DFT results

SrSnOTe (Pnma); r2SCAN+rVV10; phonon free energy F_ph(50 K): 31 meV per atom; phonon free energy F_ph(100 K): 25 meV per atom; phonon free energy F_ph(200 K): 1 meV per atom; phonon free energy F_ph(298 K): -33 meV per atom; phonon free energy F_ph(600 K): -181 meV per atom; phonon free energy F_ph(1000 K): -436 meV per atom
Au (Fm-3m); r2SCAN; phonon free energy F_ph(50 K): 13 meV per atom; phonon free energy F_ph(100 K): 4 meV per atom; phonon free energy F_ph(200 K): -31 meV per atom; phonon free energy F_ph(298 K): -78 meV per atom; phonon free energy F_ph(600 K): -266 meV per atom; phonon free energy F_ph(1000 K): -576 meV per atom
half-Heusler ZrPdPb (F-43m); r2SCAN; phonon free energy F_ph(50 K): 24 meV per atom; phonon free energy F_ph(100 K): 20 meV per atom; phonon free energy F_ph(200 K): -3 meV per atom; phonon free energy F_ph(298 K): -37 meV per atom; phonon free energy F_ph(600 K): -185 meV per atom; phonon free energy F_ph(1000 K): -442 meV per atom
BAsO3 (P-1); r2SCAN+rVV10; phonon free energy F_ph(50 K): 98 meV per atom; phonon free energy F_ph(100 K): 97 meV per atom; phonon free energy F_ph(200 K): 88 meV per atom; phonon free energy F_ph(298 K): 74 meV per atom; phonon free energy F_ph(600 K): 0.0 meV per atom; phonon free energy F_ph(1000 K): -148 meV per atom
CaCoOS (P6_3mc); r2SCAN; phonon free energy F_ph(50 K): 48 meV per atom; phonon free energy F_ph(100 K): 46 meV per atom; phonon free energy F_ph(200 K): 34 meV per atom; phonon free energy F_ph(298 K): 12 meV per atom; phonon free energy F_ph(600 K): -93 meV per atom; phonon free energy F_ph(1000 K): -291 meV per atom
KZn(BH4)3 (R3); r2SCAN; phonon free energy F_ph(50 K): 190 meV per atom; phonon free energy F_ph(100 K): 188 meV per atom; phonon free energy F_ph(200 K): 179 meV per atom; phonon free energy F_ph(298 K): 166 meV per atom; phonon free energy F_ph(600 K): 104 meV per atom; phonon free energy F_ph(1000 K): -16 meV per atom
Lu2Ru2O7 (Fd-3m); r2SCAN; phonon free energy F_ph(50 K): 65 meV per atom; phonon free energy F_ph(100 K): 63 meV per atom; phonon free energy F_ph(200 K): 53 meV per atom; phonon free energy F_ph(298 K): 36 meV per atom; phonon free energy F_ph(600 K): -53 meV per atom; phonon free energy F_ph(1000 K): -226 meV per atom
FeAlTeO6 (P-31c); r2SCAN+U; phonon free energy F_ph(50 K): 80 meV per atom; phonon free energy F_ph(100 K): 80 meV per atom; phonon free energy F_ph(200 K): 74 meV per atom; phonon free energy F_ph(298 K): 63 meV per atom; phonon free energy F_ph(600 K): -5 meV per atom; phonon free energy F_ph(1000 K): -149 meV per atom
CrSe2 (P6_3/mmc); r2SCAN+rVV10; phonon free energy F_ph(50 K): 35 meV per atom; phonon free energy F_ph(100 K): 31 meV per atom; phonon free energy F_ph(200 K): 15 meV per atom; phonon free energy F_ph(298 K): -13 meV per atom; phonon free energy F_ph(600 K): -139 meV per atom; phonon free energy F_ph(1000 K): -365 meV per atom
LiLa4NiO8 (Cmmm); r2SCAN+U; phonon free energy F_ph(50 K): 55 meV per atom; phonon free energy F_ph(100 K): 53 meV per atom; phonon free energy F_ph(200 K): 41 meV per atom; phonon free energy F_ph(298 K): 21 meV per atom; phonon free energy F_ph(600 K): -80 meV per atom; phonon free energy F_ph(1000 K): -270 meV per atom
Ba2La2ZnW2O12 (R-3); r2SCAN; phonon free energy F_ph(50 K): 57 meV per atom; phonon free energy F_ph(100 K): 55 meV per atom; phonon free energy F_ph(200 K): 42 meV per atom; phonon free energy F_ph(298 K): 21 meV per atom; phonon free energy F_ph(600 K): -81 meV per atom; phonon free energy F_ph(1000 K): -273 meV per atom
Mg2OS (Pmmn); r2SCAN; phonon free energy F_ph(50 K): 58 meV per atom; phonon free energy F_ph(100 K): 57 meV per atom; phonon free energy F_ph(200 K): 48 meV per atom; phonon free energy F_ph(298 K): 32 meV per atom; phonon free energy F_ph(600 K): -57 meV per atom; phonon free energy F_ph(1000 K): -232 meV per atom
SrAl2GeO6 (C2/c); r2SCAN; phonon free energy F_ph(50 K): 79 meV per atom; phonon free energy F_ph(100 K): 77 meV per atom; phonon free energy F_ph(200 K): 68 meV per atom; phonon free energy F_ph(298 K): 53 meV per atom; phonon free energy F_ph(600 K): -28 meV per atom; phonon free energy F_ph(1000 K): -189 meV per atom
GdO2 (C2/m); r2SCAN; phonon free energy F_ph(50 K): 58 meV per atom; phonon free energy F_ph(100 K): 56 meV per atom; phonon free energy F_ph(200 K): 46 meV per atom; phonon free energy F_ph(298 K): 27 meV per atom; phonon free energy F_ph(600 K): -68 meV per atom; phonon free energy F_ph(1000 K): -251 meV per atom
BaHf4(PO4)6 (R-3); r2SCAN; phonon free energy F_ph(50 K): 89 meV per atom; phonon free energy F_ph(100 K): 88 meV per atom; phonon free energy F_ph(200 K): 78 meV per atom; phonon free energy F_ph(298 K): 63 meV per atom; phonon free energy F_ph(600 K): -17 meV per atom; phonon free energy F_ph(1000 K): -174 meV per atom
Ag2MnInSe4 (I-4); r2SCAN+rVV10; phonon free energy F_ph(50 K): 22 meV per atom; phonon free energy F_ph(100 K): 14 meV per atom; phonon free energy F_ph(200 K): -14 meV per atom; phonon free energy F_ph(298 K): -54 meV per atom; phonon free energy F_ph(600 K): -219 meV per atom; phonon free energy F_ph(1000 K): -498 meV per atom
EuBi2O4Br (P4/mmm); r2SCAN; phonon free energy F_ph(50 K): 45 meV per atom; phonon free energy F_ph(100 K): 41 meV per atom; phonon free energy F_ph(200 K): 25 meV per atom; phonon free energy F_ph(298 K): 0.0 meV per atom; phonon free energy F_ph(600 K): -118 meV per atom; phonon free energy F_ph(1000 K): -333 meV per atom
CaV2O(PO4)2 (Pnma); r2SCAN+U; phonon free energy F_ph(50 K): 88 meV per atom; phonon free energy F_ph(100 K): 87 meV per atom; phonon free energy F_ph(200 K): 80 meV per atom; phonon free energy F_ph(298 K): 66 meV per atom; phonon free energy F_ph(600 K): -7 meV per atom; phonon free energy F_ph(1000 K): -156 meV per atom
Hg-1223 (Ba2Ca2Cu3HgO8); r2SCAN; phonon free energy F_ph(50 K): 49 meV per atom; phonon free energy F_ph(100 K): 46 meV per atom; phonon free energy F_ph(200 K): 33 meV per atom; phonon free energy F_ph(298 K): 10 meV per atom; phonon free energy F_ph(600 K): -99 meV per atom; phonon free energy F_ph(1000 K): -300 meV per atom
Ba2CuO2Br (R-3m); r2SCAN+rVV10; phonon free energy F_ph(50 K): 36 meV per atom; phonon free energy F_ph(100 K): 30 meV per atom; phonon free energy F_ph(200 K): 8 meV per atom; phonon free energy F_ph(298 K): -24 meV per atom; phonon free energy F_ph(600 K): -164 meV per atom; phonon free energy F_ph(1000 K): -408 meV per atom
HgBeSe2 (I-42d); r2SCAN; phonon free energy F_ph(50 K): 36 meV per atom; phonon free energy F_ph(100 K): 31 meV per atom; phonon free energy F_ph(200 K): 9 meV per atom; phonon free energy F_ph(298 K): -23 meV per atom; phonon free energy F_ph(600 K): -162 meV per atom; phonon free energy F_ph(1000 K): -405 meV per atom
Mo2SeS3 (P-6m2); r2SCAN+rVV10; phonon free energy F_ph(50 K): 50 meV per atom; phonon free energy F_ph(100 K): 49 meV per atom; phonon free energy F_ph(200 K): 38 meV per atom; phonon free energy F_ph(298 K): 19 meV per atom; phonon free energy F_ph(600 K): -79 meV per atom; phonon free energy F_ph(1000 K): -268 meV per atom
marcasite-type OsSb2; r2SCAN; phonon free energy F_ph(50 K): 28 meV per atom; phonon free energy F_ph(100 K): 25 meV per atom; phonon free energy F_ph(200 K): 6 meV per atom; phonon free energy F_ph(298 K): -25 meV per atom; phonon free energy F_ph(600 K): -161 meV per atom; phonon free energy F_ph(1000 K): -402 meV per atom
BaNiF4 (Cmc21); r2SCAN+U; phonon free energy F_ph(50 K): 43 meV per atom; phonon free energy F_ph(100 K): 40 meV per atom; phonon free energy F_ph(200 K): 25 meV per atom; phonon free energy F_ph(298 K): 1 meV per atom; phonon free energy F_ph(600 K): -115 meV per atom; phonon free energy F_ph(1000 K): -326 meV per atom
Cu3TaTe2Se2 (Cmm2); r2SCAN+rVV10; phonon free energy F_ph(50 K): 26 meV per atom; phonon free energy F_ph(100 K): 20 meV per atom; phonon free energy F_ph(200 K): -3 meV per atom; phonon free energy F_ph(298 K): -37 meV per atom; phonon free energy F_ph(600 K): -185 meV per atom; phonon free energy F_ph(1000 K): -442 meV per atom
ilmenite-type ZnSnO3 (R-3); r2SCAN; phonon free energy F_ph(50 K): 64 meV per atom; phonon free energy F_ph(100 K): 62 meV per atom; phonon free energy F_ph(200 K): 53 meV per atom; phonon free energy F_ph(298 K): 36 meV per atom; phonon free energy F_ph(600 K): -52 meV per atom; phonon free energy F_ph(1000 K): -225 meV per atom
WTe2 (P-6m2); r2SCAN+rVV10; phonon free energy F_ph(50 K): 26 meV per atom; phonon free energy F_ph(100 K): 21 meV per atom; phonon free energy F_ph(200 K): -1 meV per atom; phonon free energy F_ph(298 K): -34 meV per atom; phonon free energy F_ph(600 K): -180 meV per atom; phonon free energy F_ph(1000 K): -433 meV per atom
ScRu6P4 (P-6m2); r2SCAN; phonon free energy F_ph(50 K): 44 meV per atom; phonon free energy F_ph(100 K): 42 meV per atom; phonon free energy F_ph(200 K): 30 meV per atom; phonon free energy F_ph(298 K): 8 meV per atom; phonon free energy F_ph(600 K): -99 meV per atom; phonon free energy F_ph(1000 K): -300 meV per atom
CoMn2S4 (C2/m); r2SCAN; phonon free energy F_ph(50 K): 36 meV per atom; phonon free energy F_ph(100 K): 34 meV per atom; phonon free energy F_ph(200 K): 18 meV per atom; phonon free energy F_ph(298 K): -8 meV per atom; phonon free energy F_ph(600 K): -129 meV per atom; phonon free energy F_ph(1000 K): -349 meV per atom
AgCN4H4 (P-1); r2SCAN+rVV10; phonon free energy F_ph(50 K): 192 meV per atom; phonon free energy F_ph(100 K): 190 meV per atom; phonon free energy F_ph(200 K): 181 meV per atom; phonon free energy F_ph(298 K): 167 meV per atom; phonon free energy F_ph(600 K): 102 meV per atom; phonon free energy F_ph(1000 K): -23 meV per atom
MgBeSi2P4 (I-4); r2SCAN; phonon free energy F_ph(50 K): 61 meV per atom; phonon free energy F_ph(100 K): 60 meV per atom; phonon free energy F_ph(200 K): 52 meV per atom; phonon free energy F_ph(298 K): 36 meV per atom; phonon free energy F_ph(600 K): -50 meV per atom; phonon free energy F_ph(1000 K): -220 meV per atom
Ba2FeTaO6 (Fm-3m); r2SCAN+U; phonon free energy F_ph(50 K): 55 meV per atom; phonon free energy F_ph(100 K): 54 meV per atom; phonon free energy F_ph(200 K): 42 meV per atom; phonon free energy F_ph(298 K): 23 meV per atom; phonon free energy F_ph(600 K): -76 meV per atom; phonon free energy F_ph(1000 K): -264 meV per atom